First-principles data

HSE06 gives Sr3Ga2N4 in Pnna (carriers: electrons) an effective mass m* of electrons along the axis of smallest mass from the HSE06 hybrid functional of 0.26 m_0, an effective mass m* of electrons along the axis of largest mass from the HSE06 hybrid functional of 0.32 m_0, an assured DOS mass md* for electrons from HSE06 of 0.27 m_0, a Nv*K* (electrons, HSE06) of 1, an assured electron complexity factor (HSE06) of 1 and a minimum same-k energy spacing from the lowest conduction band to the next near the conduction band minimum in HSE06 of 1.2 eV.
r2SCANh gives SrIn2O4 in Pnma (remark: without LO-TO splitting) a maximum zone-center phonon frequency (no LO-TO splitting) of 618 cm^-1.